{"formula": "WReFeB6", "sg": "Pnma, no. 62", "xc": "r²SCAN", "average volume per atom [Å3/atom]": 8.8}
{"formula": "ZrNiP", "sg": "I4_1md, no. 109", "xc": "r²SCAN+rVV10", "density ρ [g/cc]": 6.83, "energy of cohesion [eV/atom]": 6.07, "N(EF) [per eV per atom]": 0.66}
{"formula": "Ba3HfO5", "sg": "P2_1/m, no. 11", "xc": "r²SCAN", "density ρ [g/cc]": 6.82, "energy relative to competing phases [meV atom⁻¹]": 55, "energy of cohesion [eV/atom]": 6.18}
{"formula": "CuMg2InSe4", "sg": "I-42m", "xc": "r²SCAN", "rigidity modulus [GPa]": 20, "E-modulus [GPa]": 53}
{"formula": "HfCuAg2", "sg": "Pmmn, no. 59", "xc": "r²SCAN", "average volume per atom [Å3/atom]": 16.7}
{"formula": "YSc4N5", "sg": "R-3m, no. 166", "xc": "r²SCAN", "magnetization M [Bohr magnetons per atom]": 0.00}
{"formula": "Cs2KCr3H12", "sg": "Pmna, no. 53", "xc": "r²SCAN", "rigidity modulus [GPa]": 15, "E-modulus [GPa]": 38}
{"formula": "BiSi2O4", "sg": "C2, no. 5", "xc": "r²SCAN+rVV10", "average volume per atom [Å3/atom]": 16.4}
{"formula": "ZrVGe2", "sg": "P4/nmm", "xc": "r²SCAN", "remark": "the magnetic order is undecided", "site magnetic moment (max.) [μB]": 0.66, "saturation magnetization [T]": 0.00, "absolute value of the spin polarization at EF [%]": 0.00, "min(E_non-FM) − EFM [meV per magnetic atom]": -4}
{"formula": "Ta2MnCo3(0001)", "sg": "P6_3/mmc, no. 194", "xc": "r²SCAN+rVV10", "surface formation energy [J m-2]": 3.01}
{"formula": "CaLaMgNbO6", "sg": "P2_1, no. 4", "xc": "r²SCAN+U", "density ρ [g/cc]": 5.28}
{"formula": "NbSeO4", "sg": "Pnma, no. 62", "xc": "r²SCAN+rVV10", "magnetization M [Bohr magnetons per atom]": 0.00}
{"formula": "GaV2O4", "sg": "C2/c, no. 15", "xc": "r²SCAN+U", "average volume per atom [Å3/atom]": 10.6}
{"formula": "Rh2SbTe6", "sg": "Pbca, no. 61", "xc": "r²SCAN+rVV10", "magnetization M [Bohr magnetons per atom]": 0.00}
{"formula": "Lu4O5", "sg": "C2, no. 5", "xc": "r²SCAN", "calculated E_gap [eV]": 0.55}
{"formula": "Zn2OSe", "sg": "I-42d, no. 122", "xc": "r²SCAN+rVV10", "ΔEf [eV/atom]": -1.15}